Computed values

PBE run on TlPt5Si in P4/mmm, (001) biaxial strain ε∥ = +2.25%, ordered-cell indexing (remark: doubtful) finished: density of states within about 0.4 eV of the Fermi level = 0.459 states/eV per atom
PBEsol run on Cu4KS3 in P4/mmm, selenium on the sulfur site (Se_S) (8-fold site), site fraction 1/12 (remark: doubtful) finished: density of states within about 0.4 eV of the Fermi level = 0.390 states/eV per atom
rVV10+U run on FeTiSr2O6 in Fm-3m finished: density of states within about 0.4 eV of the Fermi level = 0.248 states/eV per atom, spin polarisation near the Fermi level = 54.06 %, largest spin moment on one atom = 3.749 μB
PBEsol run on rock salt nickel oxide, indium on the nickel site (In_Ni), site fraction 1/16 (remark: not the ground state) finished: density of states within about 0.4 eV of the Fermi level = 0.793 states/eV per atom, spin polarisation near the Fermi level = -22.87 %, net spin moment of the cell = 20.36 μB, largest spin moment on one atom = 1.445 μB
r2SCAN run on AlNaSi in P4/nmm, magnesium on the sodium site (Mg_Na), doped with 25% magnesium finished: density of states within about 0.4 eV of the Fermi level = 0.199 states/eV per atom
r2SCAN+rVV10 run on CrWGe2Si2 in Amm2, gallium on the silicon site (Ga_Si) (next to 3 Cr, 5 Ge and 2 W), site fraction 1/12 finished: density of states within about 0.4 eV of the Fermi level = 0.211 states/eV per atom
LDA run on fluorite-type NbH2 in Fm-3m, F substituting for H, 1 in 16 finished: density of states within about 0.4 eV of the Fermi level = 0.334 states/eV per atom
PBE run on pyrite-type gold diantimonide finished: density of states within about 0.4 eV of the Fermi level = 0.408 states/eV per atom